Calculated properties

* amorphous SiO2 with 4.1 OH per nm², band of the Si-O stretch of OH bonded to Si (mixed with the bend of OH bonded to Si; wag of SiH2 bonded to two O; the lower in wavenumber of 2 such; one mode per cell) at the reacting site after the step O-H* + O-SiH3* → (O)2SiH2* + H2 (earlier: SiH3(NiPr2) binds at O-H and loses NiPr2 as HNiPr2), 1.5 nm² cell: r²SCAN+rVV10 (remark: such values missed their lab check in r2SCAN+rVV10; one small patch, and a learned potential made the glass; the product may have lower forms) harmonic wavenumber 920 1/cm
* gaseous Nb(NH2), name: amidoniobium: ωB97X-D3(BJ) harmonic frequency 1 of 6 (lowest to highest) 528 1/cm, harmonic frequency 2 of 6 (lowest to highest) 535 1/cm, harmonic frequency 3 of 6 (lowest to highest) 659 1/cm, harmonic frequency 4 of 6 (lowest to highest) 1563 1/cm, harmonic frequency 5 of 6 (lowest to highest) 3526 1/cm, harmonic frequency 6 of 6 (lowest to highest) 3616 1/cm
* gaseous FCO⁺, singlet, cation of: fluoroformyl radical: ωB97X-D3(BJ) harmonic frequency 1 of 4 (lowest to highest) 594 1/cm, harmonic frequency 2 of 4 (lowest to highest) 595 1/cm, harmonic frequency 3 of 4 (lowest to highest) 1239 1/cm, harmonic frequency 4 of 4 (lowest to highest) 2542 1/cm
* pristine Si(001)(2×1), band of the symmetric Si-Cl stretch of Cl bonded to Si (one mode per cell) at the reacting site after the step SiH2Cl2(g) → SiHCl2* + H* (at the two atoms of one dimer (bare Ge and bare Ge)), 2.4 nm² cell: DFT-PBEsol (remark: the product may have lower forms) harmonic wavenumber 511 1/cm
* baddeleyite (ZrO2), Nb–H defect pair (Nb_{Zr}–H_{i}), charge 0, C1 symmetry, local vibrational mode: the 2nd highest of 3: PBEsol at r²SCAN's lattice harmonic wavenumber 1156 1/cm
* AlN(10-10), with one NH2 on each top Al and one H on each top N, band of the scissor of NH2 bonded to Al (3 modes per cell) at the reacting site before the step N-H* + Hf(NEtMe)4 → N-Hf(NEtMe)3* + HNEtMe, 0.9 nm² cell: r²SCAN+rVV10 harmonic band position averaged over modes with intensities as weights 1560 1/cm, harmonic vibrational frequency upon H-to-D isotopic substitution 1153 1/cm
* OH-covered monoclinic HfO2(-111) (2.3 terminal OH nm⁻², 2.3 bridging OH nm⁻²), band of the Hf-O stretch of OH bonded to two Hf (mixed with the skeletal bend at Hf bonded to three Cl and three O; one mode per cell) at the reacting site before the step O-HfCl3* + H2O → O-HfCl2(OH)* + HCl (earlier: HfCl4 binds at O-H and loses Cl as HCl), 1.3 nm² cell: rev-vdW-DF2 (remark: such values missed their lab check in r2SCAN+rVV10; less sure, as it couples to atoms that were held) harmonic wavenumber 420 1/cm
* h-BN, vacancy–H defect pair (V_{N}–H_{i}), at the measured lattice, charge -1, C1 but nearly Cs symmetry, local vibrational mode: the only one, mainly a stretch of B-H: hybrid DFT (HSE06) harmonic wavenumber 2777 1/cm
* α-Al2O3 (R-3c), Zr on Al's site next to interstitial H, charge -1, C3 symmetry, local vibrational mode: the highest of 2, mainly a stretch of Zr-H: DFT (r2SCAN) harmonic wavenumber 2318 1/cm, harmonic frequency with the defect's H replaced by D 1651 1/cm
* 4H-SiC, P–C defect pair (P_{Si}–C_{i}), 4H polytype, charge 0, Cs symmetry, local vibrational mode: the 2nd highest of 4, shared by the defect's C and P: PBEsol at r²SCAN's lattice (remark: may lie within the host's longitudinal optical band) harmonic wavenumber 971 1/cm
* HfZrO4 (Pc), interstitial N, polar orthorhombic phase, Hf and Zr in alternate (001) planes, charge -1, at a 3-fold site of O, C1 symmetry, local vibrational mode: the only one, mainly a stretch of O-N: DFT (r2SCAN) (remark: its lab check passed, but had no case like this) harmonic wavenumber 921 1/cm, ν̃_harm (¹⁴N → ¹⁵N at the defect's N) 906 1/cm, harmonic wavenumber after ¹⁶O → ¹⁸O isotopic substitution of one oxygen atom 1.47 Å from the defect's nitrogen 897 1/cm
* β-Si3N4(0001) with 6.0 NH2/nm² and 6.0 NH/nm², band of the wag of NH2 bonded to two Si (one mode per cell) at the reacting site before the step N-MoCl4* + NH3 → N-MoCl3(NH2)* + HCl (earlier: MoCl5 binds at N-H and loses Cl as HCl; one surface proton had also moved), 1.5 nm² cell: rev-vdW-DF2 (remark: such values missed their lab check in r2SCAN+rVV10) harmonic wavenumber 1223 1/cm
* gaseous BOI⁻, doublet, anion of: iodooxoboron: ωB97X-D3(BJ) harmonic frequency 1 of 3 (lowest to highest) 146 1/cm, harmonic frequency 2 of 3 (lowest to highest) 385 1/cm, harmonic frequency 3 of 3 (lowest to highest) 1769 1/cm
* alpha-Ge, H–O defect pair (H_{i}–O_{i}), at the measured lattice, charge +1, C2 symmetry, local vibrational mode: the highest of 5, mainly a stretch of O-H: RPBE harmonic frequency calculated in the 64-atom host supercell with one k-point 3370 1/cm
* gaseous SiOI2, name: diiodooxosilicon: ωB97X-D3(BJ) harmonic frequency 1 of 6 (lowest to highest) 92 1/cm, harmonic frequency 2 of 6 (lowest to highest) 208 1/cm, harmonic frequency 3 of 6 (lowest to highest) 245 1/cm, harmonic frequency 4 of 6 (lowest to highest) 310 1/cm, harmonic frequency 5 of 6 (lowest to highest) 486 1/cm, harmonic frequency 6 of 6 (lowest to highest) 1274 1/cm
* gaseous PFBr2⁺, doublet, cation of: dibromofluorophosphine: ωB97X-D3(BJ) harmonic frequency 1 of 6 (lowest to highest) 130 1/cm, harmonic frequency 2 of 6 (lowest to highest) 240 1/cm, harmonic frequency 3 of 6 (lowest to highest) 273 1/cm, harmonic frequency 4 of 6 (lowest to highest) 422 1/cm, harmonic frequency 5 of 6 (lowest to highest) 567 1/cm, harmonic frequency 6 of 6 (lowest to highest) 980 1/cm